amorphous InGaZnO4 of low density (4.75 g/cm³), O atom (bonded to 2 In, 1 Ga and 1 Zn at 1.92 to 2.29 Å), defect-free, quenched sample 1 by LAK on r2SCAN geometries (remark: such values missed their lab check; a learned potential made the glass) -> ¹⁷O quadrupole coupling constant (C_Q) -2.34 MHz